Computed values

slab of Si(110) whose top-layer atoms are each capped with one H, etch step F2(g) → F (on the site's neighbour Si) + F (on the site's own Si), with the surface's Si-Si parted (the first reaction of F2 near the Si-Si back bond of (*Si)(*SiH)SiF2; once the site has reacted with 1 HF), lateral cell size: 1.25 nm² by transition-state theory on rev-vdW-DF2//r²SCAN+rVV10 (remark: r2SCAN+rVV10 missed its lab check on barriers; another bond may react more easily; the saddle may be that of another motion) → log10 of the rate of crossing the barrier in s⁻¹ (from the gas at 1 Torr, per free site, 25 °C) 4.7, log10 of the rate of crossing the barrier in s⁻¹ (from the gas at 1 Torr, per free site, 250 °C) 4.4, log10 of the rate of crossing the barrier in s⁻¹ (from the gas at 1 Torr, per free site, 600 °C) 4.4
trimethylsilylated amorphous SiO$_2$ (2.1 OSi(CH3)3 nm⁻², 2.1 OH nm⁻²), etch step (*O)3Si(OH) + HCl(g) → (*O)3SiCl + H2O(g) (HCl replacing OH), at the Si atom initially coordinated to four O atoms at 1.60, 1.61, 1.62 and 1.65 Å, breaking the 1.62 Å bond, 1.45 nm² supercell by transition-state theory on HSE06-D3(BJ)//r²SCAN+rVV10 with a CCSD(T) cluster correction (remark: r2SCAN+rVV10 missed its lab check on barriers; one patch of a glass that a learned potential made; one site of one small amorphous model) → log10 of the rate of crossing the barrier in s⁻¹ (from the gas at 1 Torr, per free site, 25 °C) -19.5, log10 of the rate of crossing the barrier in s⁻¹ (from the gas at 1 Torr, per free site, 250 °C) -10.2, log10 of the rate of crossing the barrier in s⁻¹ (from the gas at 1 Torr, per free site, 600 °C) -5.2, log10 of the rate constant of crossing the barrier in s⁻¹ (from the adsorbed state, 25 °C) -12.8, log10 of the rate constant of crossing the barrier in s⁻¹ (from the adsorbed state, 250 °C) -2.1
slab of Ge(111) whose top-layer atoms are each capped with one H, etch step (*Ge)2GeF2 + H2O(g) → (*Ge)GeF2(OH) + *GeH (H2O breaking the Ge-Ge back bond; once the site has reacted with 1 HF), lateral cell size: 1.25 nm² by transition-state theory on HSE06-D3(BJ)//r²SCAN+rVV10 (remark: r2SCAN+rVV10 missed its lab check on barriers) → log10 of the rate of crossing the barrier in s⁻¹ (from the gas at 1 Torr, per free site, 25 °C) -18.9, log10 of the rate of crossing the barrier in s⁻¹ (from the gas at 1 Torr, per free site, 250 °C) -9.9, log10 of the rate of crossing the barrier in s⁻¹ (from the gas at 1 Torr, per free site, 600 °C) -4.9, log10 of the rate constant of crossing the barrier in s⁻¹ (from the adsorbed state, 25 °C) -13.4, log10 of the rate constant of crossing the barrier in s⁻¹ (from the adsorbed state, 250 °C) -2.7
amorphous Si$_3$N$_4$ with 4.3 × 10¹⁴ F/cm² and 4.3 × 10¹⁴ NH/cm², etch step (*N)3SiF + CH3F(g) → (*N)2SiF2 + *N(CH3) (CH3F breaking the Si-N back bond), Si site with initial bond lengths Si-F 1.58 Å and Si-N 1.73, 1.77, 1.80 Å, breaking the 1.80 Å bond, 1.16 nm² cell by transition-state theory on r²SCAN+rVV10 (remark: this method missed its lab check on barriers; a lower path may exist; a structure isn't fully relaxed; its edge-sharing tetrahedra may be unusually reactive; one patch of a glass that a learned potential made; one site of one small amorphous model; the surface is metastable, as it has a lower form) → log10 of the rate of crossing the barrier in s⁻¹ (from the gas at 1 Torr, per free site, 25 °C) -29.5, log10 of the rate of crossing the barrier in s⁻¹ (from the gas at 1 Torr, per free site, 250 °C) -15.5, log10 of the rate of crossing the barrier in s⁻¹ (from the gas at 1 Torr, per free site, 600 °C) -7.9, log10 of the rate constant of crossing the barrier in s⁻¹ (from the adsorbed state, 25 °C) -25.6, log10 of the rate constant of crossing the barrier in s⁻¹ (from the adsorbed state, 250 °C) -9.2, log10 of the rate constant of crossing the barrier in s⁻¹ (from the adsorbed state, 600 °C) -0.5